BEEF-vdW, on RPBE's structures predicts that the Co₂₃B₆ (111) surface in Fm3̄m has an O adsorption energy (BEEF-vdW) of -0.49 eV.